Computed values

## AsH3 on unpassivated AlN(10-10), coverage 1.08 per nm², reacted: split into AsH2 (on Al) and H (on N), 1 As-H bond opened
rev-vdW-DF2//r2SCAN+rVV10 results
remark: not checked against measurements; other products may be lower
reactive adsorption energy from the gas (negative if exothermic): -1.92 eV

## SiH3(NiPr2)/m-HfO2(001) (clean surface), coverage 0.95 per nm², reacted: split into SiC6H16N (on Hf and O) and H (on Hf), 1 Si-H bond opened
r2SCAN+rVV10 results
remark: not checked against measurements; the surface is metastable, as it has a lower form; other products may be lower
reactive adsorption energy from the gas (negative if exothermic): -2.68 eV

## GaEt3 adsorbed on bare GaAs(110), coverage 0.74 per nm², reacted: split into GaC4H10 (on As) and C2H5 (on Ga), 1 Ga-C bond opened
r2SCAN+rVV10 results
remark: this method missed its lab check; other products may be lower
reactive adsorption energy from the gas (negative if exothermic): -1.73 eV

## SiH3(NiPr2) on the clean rutile TiO2(110) surface, coverage 0.87 per nm², reacted: its Si on 1 O, rearranged, and in the adsorbate 1 Si-H bond opened and 1 N-H bond formed
r2SCAN+rVV10 results
remark: not checked against measurements; electrons probably enter the slab's conduction band, so it's sensitive to the cell and method; depends on the slab's thickness; other products may be lower
reactive adsorption energy from the gas (negative if exothermic): -2.22 eV